First-principles data

1. hydroxylated monoclinic ZrO2(-111) surface (4.5 bridging OH/nm²), surface Zr atom (bonded to 6 O, and to C of the adsorbate; 1.6 Å below the adsorbate-free surface's top heavy atom) beside intact adsorbed Pt(MeCp)Me3, coverage 0.75 × 10¹⁴ cm⁻²: HSE06 ΔSCF on r²SCAN+rVV10 geometries (remark: its lab check passed, but had no case like this; less sure for a transition metal in a compound) core-level Zr 3d5/2 binding-energy shift (relative to the substrate's own line) -0.29 eV